Calculated properties

the first transition state in the aqueous oxidation of the Si-C bond of Si(OSiH3)2(OH)-CH3 (a cluster model of a low-k organosilicate) by H2O2 with F⁻, 3 further explicit waters, etchant at 1 mol/L, its parts already together, multistep oxidation; at this point: Si-O forms and H transfer; ωB97M-V/SMD//B3LYP-D4; Si-C Wiberg bond order (bond to the leaving group) 0.79; intrinsic atomic orbital charge on the central Si 1.77 e; intrinsic atomic orbital charge on the leaving C -0.92 e; Si-O Wiberg bond order (forming bond) 0.31